DFT results

Task: estimate the vdW-DF-cx result for Rb4AlInGa4 [Imm2] (remark: doubtful: it includes the strain energy of another functional's geometry).
Answer: ΔE_mix vs. Imm2 Rb4Al5In and Imm2 Rb4InGa5 -10.67 meV atom⁻¹

Task: estimate the DFT-PBEsol result for Rb4Al2InGa3 [Cm].
Answer: ΔE_mix vs. Imm2 Rb4Al5In and Imm2 Rb4InGa5 -13.58 meV atom⁻¹